Ti2CrCo in P4/mmm / r2SCAN / magnetization: 0.29 T / spin polarization at E_F: -39 %
Nb6InSn in Pm-3, No. 200 / r2SCAN / magnetization: 0.087 T / spin polarization at E_F: 6 %
FeNi6Pt5 in Immm, No. 71 / r2SCAN / magnetization: 0.76 T / spin polarization at E_F: -64 %
Ni5Rh4Zn in C2/m, No. 12 / r2SCAN / magnetization: 0.67 T / spin polarization at E_F: -55 %